First-principles data

With transition-state theory with Eckart tunneling on r2SCAN-D4//ωB97X-D3(BJ), we obtain for the gas-phase oxidative insertion of Rh(Me-amd)(CO)2 into CH4 to form RhH(Me-amd)(CH3)(CO)2 (Me-amd: N,N'-dimethylacetamidinate) (remark: the same calculation in ωB97M-V missed its lab check on rates; may be far slower at low pressure) a log10 of the bimolecular rate constant in cm³/(molecule·s) at 100 °C (high-pressure limit) of -33.7, a log10 of the bimolecular rate constant in cm³/(molecule·s) at 200 °C (high-pressure limit) of -29.3, a log10 of the bimolecular rate constant in cm³/(molecule·s) at 300 °C (high-pressure limit) of -26.3 and a log10 of the bimolecular rate constant in cm³/(molecule·s) at 400 °C (high-pressure limit) of -24.2.
With transition-state theory with Eckart tunneling on PBE0-D3(BJ)//ωB97X-D3(BJ), we obtain for the gas-phase abstraction reaction between Rh(Me-amd)(CO)2 and fluorine atoms producing Rh(CH3NC(CH3)NCH2)(CO)2 plus HF (Me-amd: N,N'-dimethylacetamidinate) (remark: not checked against measurements; in ωB97M-V at 300 °C it's limited by collisions, so only an upper bound; a lower saddle may exist; overstated, as the saddle lies below the reactants) a log10 of the bimolecular rate constant in cm³/(molecule·s) at 100 °C (high-pressure limit) of -9.3, a log10 of the bimolecular rate constant in cm³/(molecule·s) at 200 °C (high-pressure limit) of -9.2, a log10 of the bimolecular rate constant in cm³/(molecule·s) at 300 °C (high-pressure limit) of -9.2 and a log10 of the bimolecular rate constant in cm³/(molecule·s) at 400 °C (high-pressure limit) of -9.2.
Calculations on the gas-phase reaction Pt(CH3)2(CO)2 + HCOOH → Pt(HCOO)(CH3)(CO)2 + CH4 with transition-state theory with Eckart tunneling on r2SCAN-D4//ωB97X-D3(BJ) (remark: the same calculation in ωB97M-V missed its lab check on rates) yield a log10 of the bimolecular rate constant in cm³/(molecule·s) at 100 °C (high-pressure limit) of -27.9, a log10 of the bimolecular rate constant in cm³/(molecule·s) at 200 °C (high-pressure limit) of -25.1, a log10 of the bimolecular rate constant in cm³/(molecule·s) at 300 °C (high-pressure limit) of -23.3 and a log10 of the bimolecular rate constant in cm³/(molecule·s) at 400 °C (high-pressure limit) of -21.9.
With transition-state theory with Eckart tunneling on CCSD(T)//ωB97X-D3(BJ), we obtain for the gas-phase exchange SiH2(CH3)(N(CH3)2) + BH3 = SiH3N(CH3)2 + BH2CH3 (remark: not checked against measurements) a log10 of the bimolecular rate constant in cm³/(molecule·s) at 100 °C (high-pressure limit) of -19.8, a log10 of the bimolecular rate constant in cm³/(molecule·s) at 200 °C (high-pressure limit) of -18.6, a log10 of the bimolecular rate constant in cm³/(molecule·s) at 300 °C (high-pressure limit) of -17.8 and a log10 of the bimolecular rate constant in cm³/(molecule·s) at 400 °C (high-pressure limit) of -17.3.
With transition-state theory with Eckart tunneling on PBE0-D3(BJ)//ωB97X-D3(BJ), we obtain for the gas-phase ligand exchange Ni(EtCp)2 + AlCl3 → Ni(EtCp)Cl + Al(EtCp)Cl2 (remark: not checked against measurements; overstated, as the saddle lies below the reactants) a log10 of the bimolecular rate constant in cm³/(molecule·s) at 100 °C (high-pressure limit) of -14.3, a log10 of the bimolecular rate constant in cm³/(molecule·s) at 200 °C (high-pressure limit) of -13.0, a log10 of the bimolecular rate constant in cm³/(molecule·s) at 300 °C (high-pressure limit) of -12.6 and a log10 of the bimolecular rate constant in cm³/(molecule·s) at 400 °C (high-pressure limit) of -13.0.
Calculations on gas-phase CH4 activation by IrCl(CO)2 through oxidative addition to yield IrH(CH3)Cl(CO)2 with transition-state theory with Eckart tunneling on r2SCAN-D4//ωB97X-D3(BJ) (remark: the same calculation in ωB97M-V missed its lab check on rates; may be far slower at low pressure) yield a log10 of the bimolecular rate constant in cm³/(molecule·s) at 100 °C (high-pressure limit) of -18.0, a log10 of the bimolecular rate constant in cm³/(molecule·s) at 200 °C (high-pressure limit) of -16.9, a log10 of the bimolecular rate constant in cm³/(molecule·s) at 300 °C (high-pressure limit) of -16.1 and a log10 of the bimolecular rate constant in cm³/(molecule·s) at 400 °C (high-pressure limit) of -15.5.
Calculations on the gas-phase reaction MoF6 + CH3CH2OH → Mo(CH3CH2O)F5 + HF with transition-state theory with Eckart tunneling on ωB97M-V//ωB97X-D3(BJ) (remark: this method missed its lab check on rates) yield a log10 of the bimolecular rate constant in cm³/(molecule·s) at 100 °C (high-pressure limit) of -20.5, a log10 of the bimolecular rate constant in cm³/(molecule·s) at 200 °C (high-pressure limit) of -19.3, a log10 of the bimolecular rate constant in cm³/(molecule·s) at 300 °C (high-pressure limit) of -18.5 and a log10 of the bimolecular rate constant in cm³/(molecule·s) at 400 °C (high-pressure limit) of -17.9.
Calculations on the reaction NbI5(g) + SiH2Cl2(g) → Nb(SiHCl2)I4(g) + HI(g) with transition-state theory with Eckart tunneling on r2SCAN-D4//ωB97X-D3(BJ) (remark: not checked against measurements) yield a log10 of the bimolecular rate constant in cm³/(molecule·s) at 100 °C (high-pressure limit) of -29.0, a log10 of the bimolecular rate constant in cm³/(molecule·s) at 200 °C (high-pressure limit) of -26.2, a log10 of the bimolecular rate constant in cm³/(molecule·s) at 300 °C (high-pressure limit) of -24.3 and a log10 of the bimolecular rate constant in cm³/(molecule·s) at 400 °C (high-pressure limit) of -23.0.
With transition-state theory with Eckart tunneling on ωB97M-V//ωB97X-D3(BJ), we obtain for the gas-phase reaction Ru(acac)2(CO) + SiH3OH → RuH(OSiH3)(acac)2(CO) (second reactant: a molecular model of a lone silanol, in its smallest model; surface modeled: silica; acac: acetylacetonate) (remark: not checked against measurements) a log10 of the bimolecular rate constant in cm³/(molecule·s) at 100 °C (high-pressure limit) of -32.7, a log10 of the bimolecular rate constant in cm³/(molecule·s) at 200 °C (high-pressure limit) of -29.1, a log10 of the bimolecular rate constant in cm³/(molecule·s) at 300 °C (high-pressure limit) of -26.6 and a log10 of the bimolecular rate constant in cm³/(molecule·s) at 400 °C (high-pressure limit) of -24.9.
With transition-state theory with Eckart tunneling on r2SCAN-D4//ωB97X-D3(BJ), we obtain for the gas-phase reaction SiH3OCH3 + H2 → SiH4 + CH3OH (remark: the same calculation in ωB97M-V missed its lab check on rates) a log10 of the bimolecular rate constant in cm³/(molecule·s) at 100 °C (high-pressure limit) of -39.9, a log10 of the bimolecular rate constant in cm³/(molecule·s) at 200 °C (high-pressure limit) of -34.1, a log10 of the bimolecular rate constant in cm³/(molecule·s) at 300 °C (high-pressure limit) of -30.2 and a log10 of the bimolecular rate constant in cm³/(molecule·s) at 400 °C (high-pressure limit) of -27.4.
With transition-state theory with Eckart tunneling on r2SCAN-D4//ωB97X-D3(BJ), we obtain for the gas-phase insertion TaH3Cp2 + SiH2 → TaH2(SiH3)Cp2 (remark: the same calculation in ωB97M-V missed its lab check on rates; in ωB97M-V at 300 °C it's limited by collisions, so only an upper bound; overstated, as the saddle lies below the reactants; may be far slower at low pressure) a log10 of the bimolecular rate constant in cm³/(molecule·s) at 100 °C (high-pressure limit) of -9.4, a log10 of the bimolecular rate constant in cm³/(molecule·s) at 200 °C (high-pressure limit) of -9.3, a log10 of the bimolecular rate constant in cm³/(molecule·s) at 300 °C (high-pressure limit) of -9.3 and a log10 of the bimolecular rate constant in cm³/(molecule·s) at 400 °C (high-pressure limit) of -9.2.
Calculations on the gas-phase reaction HfCpCl3 + SiCl(OSiH3)3 → HfCl4 + Si(OSiH3)3(cyclo[CHCHCHCHCH]) (second reactant: a molecular model of a chloride; surface modeled: silica) with transition-state theory with Eckart tunneling on PBE0-D3(BJ)//ωB97X-D3(BJ) (remark: not checked against measurements) yield a log10 of the bimolecular rate constant in cm³/(molecule·s) at 100 °C (high-pressure limit) of -46.0, a log10 of the bimolecular rate constant in cm³/(molecule·s) at 200 °C (high-pressure limit) of -40.0, a log10 of the bimolecular rate constant in cm³/(molecule·s) at 300 °C (high-pressure limit) of -36.1 and a log10 of the bimolecular rate constant in cm³/(molecule·s) at 400 °C (high-pressure limit) of -33.3.